AgZnBeAlTe4 (Pc) by a search for surface states (r2SCAN+rVV10) (remark: may differ on a face or cut of like energy) -> calculated total extent of surface states into the band gap 0.00 eV, calculated extension of filled surface states into the gap from the valence band edge 0.00 eV, calculated in-gap extent of unoccupied surface states below the bulk CBM 0.00 eV
monoclinic SnO(SO4) (C2/c) by a search for surface states (r2SCAN) -> calculated total extent of surface states into the band gap 0.58 eV, calculated extension of filled surface states into the gap from the valence band edge 0.58 eV, calculated in-gap extent of unoccupied surface states below the bulk CBM 0.00 eV
orthorhombic gallium phosphate (Pna2_1) by a search for surface states (r2SCAN) -> calculated total extent of surface states into the band gap 0.33 eV, calculated extension of filled surface states into the gap from the valence band edge 0.30 eV, calculated in-gap extent of unoccupied surface states below the bulk CBM 0.03 eV
orthorhombic ZnGa2SiN4 (Pmn2_1) by a search for surface states (r2SCAN) (remark: may differ on a face or cut of like energy) -> calculated total extent of surface states into the band gap 0.52 eV, calculated extension of filled surface states into the gap from the valence band edge 0.34 eV, calculated in-gap extent of unoccupied surface states below the bulk CBM 0.18 eV
cubic Mg6SbPN2 (Fm-3m) by a search for surface states (r2SCAN) (remark: the crystal distorts in a learned potential) -> calculated total extent of surface states into the band gap 0.38 eV, calculated extension of filled surface states into the gap from the valence band edge 0.00 eV, calculated in-gap extent of unoccupied surface states below the bulk CBM 0.38 eV
rhombohedral Si2O3Cl2 (R-3) by a search for surface states (r2SCAN+rVV10) -> calculated total extent of surface states into the band gap 0.00 eV, calculated extension of filled surface states into the gap from the valence band edge 0.00 eV, calculated in-gap extent of unoccupied surface states below the bulk CBM 0.00 eV
orthorhombic In6As2Se5S (Pmm2) by a search for surface states (r2SCAN+rVV10) -> calculated total extent of surface states into the band gap 0.00 eV, calculated extension of filled surface states into the gap from the valence band edge 0.00 eV, calculated in-gap extent of unoccupied surface states below the bulk CBM 0.00 eV
monoclinic In4(P2O7)3 (C2) by a search for surface states (r2SCAN) -> calculated total extent of surface states into the band gap 2.12 eV, calculated extension of filled surface states into the gap from the valence band edge 1.42 eV, calculated in-gap extent of unoccupied surface states below the bulk CBM 0.70 eV
chalcopyrite magnesium silicon arsenide by a search for surface states (r2SCAN) (remark: may differ on a face or cut of like energy) -> calculated total extent of surface states into the band gap 0.44 eV, calculated extension of filled surface states into the gap from the valence band edge 0.00 eV, calculated in-gap extent of unoccupied surface states below the bulk CBM 0.44 eV
InGaAl2Te6 (P1), face: (1 0 0) by a search for surface states (r2SCAN) (remark: a learned potential puts a cut that couldn't be used 0.05 J/m² lower) -> calculated total extent of surface states into the band gap 0.29 eV, calculated extension of filled surface states into the gap from the valence band edge 0.00 eV, calculated in-gap extent of unoccupied surface states below the bulk CBM 0.29 eV
benitoite-type BaSi4O9 by a search for surface states (r2SCAN) -> calculated total extent of surface states into the band gap 0.92 eV, calculated extension of filled surface states into the gap from the valence band edge 0.92 eV, calculated in-gap extent of unoccupied surface states below the bulk CBM 0.00 eV
Mg3SeS2 (Cmcm) by a search for surface states (r2SCAN+rVV10) (remark: may differ on a face or cut of like energy) -> calculated total extent of surface states into the band gap 0.56 eV, calculated extension of filled surface states into the gap from the valence band edge 0.00 eV, calculated in-gap extent of unoccupied surface states below the bulk CBM 0.56 eV
tetragonal copper aluminum ditelluride (I-42d) by a search for surface states (r2SCAN) (remark: may differ on a face or cut of like energy) -> calculated total extent of surface states into the band gap 0.51 eV, calculated extension of filled surface states into the gap from the valence band edge 0.00 eV, calculated in-gap extent of unoccupied surface states below the bulk CBM 0.51 eV
triclinic Ga2Si3O9 (P-1) by a search for surface states (r2SCAN) (remark: may differ on a face or cut of like energy) -> calculated total extent of surface states into the band gap 1.17 eV, calculated extension of filled surface states into the gap from the valence band edge 0.39 eV, calculated in-gap extent of unoccupied surface states below the bulk CBM 0.78 eV
rhombohedral (H3O)NH4Ge2I6 (R3) by a search for surface states (r2SCAN+rVV10) (remark: may differ on a face or cut of like energy) -> calculated total extent of surface states into the band gap 0.00 eV, calculated extension of filled surface states into the gap from the valence band edge 0.00 eV, calculated in-gap extent of unoccupied surface states below the bulk CBM 0.00 eV
tetragonal Cd2SiTe4 (I-4) by a search for surface states (r2SCAN+rVV10) -> calculated total extent of surface states into the band gap 0.42 eV, calculated extension of filled surface states into the gap from the valence band edge 0.39 eV, calculated in-gap extent of unoccupied surface states below the bulk CBM 0.04 eV
rhombohedral Mg4CdO5 (R-3m) by a search for surface states (r2SCAN) -> calculated total extent of surface states into the band gap 0.39 eV, calculated extension of filled surface states into the gap from the valence band edge 0.00 eV, calculated in-gap extent of unoccupied surface states below the bulk CBM 0.39 eV
AgCuMgSiTe4 (I-4), face: (1 0 2) by a search for surface states (r2SCAN+rVV10) -> calculated total extent of surface states into the band gap 0.52 eV, calculated extension of filled surface states into the gap from the valence band edge 0.17 eV, calculated in-gap extent of unoccupied surface states below the bulk CBM 0.35 eV
orthorhombic magnesium orthoborate (Pnnm) by a search for surface states (r2SCAN) -> calculated total extent of surface states into the band gap 0.96 eV, calculated extension of filled surface states into the gap from the valence band edge 0.18 eV, calculated in-gap extent of unoccupied surface states below the bulk CBM 0.78 eV
Be2TeSe (Pna21) by a search for surface states (r2SCAN) (remark: may differ on a face or cut of like energy) -> calculated total extent of surface states into the band gap 0.25 eV, calculated extension of filled surface states into the gap from the valence band edge 0.00 eV, calculated in-gap extent of unoccupied surface states below the bulk CBM 0.25 eV
orthorhombic BeGaAl2GeN5 (Cmc2_1) by a search for surface states (r2SCAN) -> calculated total extent of surface states into the band gap 0.00 eV, calculated extension of filled surface states into the gap from the valence band edge 0.00 eV, calculated in-gap extent of unoccupied surface states below the bulk CBM 0.00 eV
Sr2CaAl2As2P2 (C2/c) by a search for surface states (r2SCAN) (remark: may differ on a face or cut of like energy) -> calculated total extent of surface states into the band gap 0.00 eV, calculated extension of filled surface states into the gap from the valence band edge 0.00 eV, calculated in-gap extent of unoccupied surface states below the bulk CBM 0.00 eV
CuGaW2O8 (C2/c) by a search for surface states (r2SCAN) -> calculated total extent of surface states into the band gap 0.00 eV, calculated extension of filled surface states into the gap from the valence band edge 0.00 eV, calculated in-gap extent of unoccupied surface states below the bulk CBM 0.00 eV
Ga3AlN4 (Cmc21) by a search for surface states (r2SCAN) (remark: may differ on a face or cut of like energy) -> calculated total extent of surface states into the band gap 0.52 eV, calculated extension of filled surface states into the gap from the valence band edge 0.19 eV, calculated in-gap extent of unoccupied surface states below the bulk CBM 0.34 eV